Simulation summary

Calculations on iPrOH adsorbed on hydroxylated bixbyite In2O3(111), with 3.4 bridging OH per nm² (adsorbed as the whole molecule, 0.56 per square nanometre) with r2SCAN+rVV10 yield a deformation energy of the substrate of 0.23 eV, an E_def(adsorbate) of 0.09 eV, an interaction energy (E_int) of the distorted fragments, adsorbate and surface of -1.64 eV and a dispersion component of the adsorption energy from the nonlocal correlation functional of -0.34 eV.
Calculations on a C atom (in C12H15HfS; bonded to 3 H and C; one of 2 alike) of the adsorbed product of the step O-Hf(MeCp)2(OMe)* + H2S → O-Hf(MeCp)2(SH)* + MeOH (earlier: Hf(MeCp)2Me(OMe) binds at O-H and loses Me as CH4) on (101) surface of α-cristobalite SiO2 with a single-silanol density of 4.9 nm⁻² (adsorbed at an areal density of 0.61/nm²) with PBEsol ΔSCF on r2SCAN+rVV10 geometries (remark: not checked against measurements; the product may have lower forms) yield a core-level C 1s binding-energy shift (relative to C bonded to 3 H and C in gaseous Hf(MeCp)2Me(OMe)) of -0.22 eV.